Within DFT-PBEsol, yttrium diselenide (YSe₂) in #71 is found to have a mean atomic volume of 24.5 Å³/atom.
ordered MnSe₀.₅Te₀.₅ in #156 (lattice parameters set to Cd₂SeTe values) was studied in MACE-MPA-0 (machine-learned potential), where its bulk elastic modulus equals 32 GPa.
W10O29 in P2/m (+2.4% shear strain between [001] and [010]) was studied in r²SCAN+SOC, where its mean density of states in a window of roughly ±0.4 eV centred on E_F equals 0.107 states/eV per atom.
Within DFT-PBEsol, Cu3NiTe4 in P-43m is found to have a mean atomic volume of 22.3 Å³/atom.
Within r²SCAN+D3(BJ)-ATM, C₂ZnN₂Se₂ in #14 is found to have a formation enthalpy of 0.20 eV per atom.
Within RS-DDH, C14H14N4O6 in P-1 (-2.4% uniaxial strain along [010]) is found to have a calculated E_gap of 5.24 eV.
Experimentally, PuRh3 (Pm-3m) has a formation enthalpy of -198 kJ/mol (298 K, Knudsen effusion mass spectrometry). PuRh3 in Pm-3m was studied in DFT-PBEsol (remark: doubtful), where its formation enthalpy equals -0.23 eV per atom.
ordered Si₀.₅Sn₀.₅ in #186 was studied in DFT (r2SCAN), where its structural energy difference relative to the P3m1 form equals 14.06 meV per atom.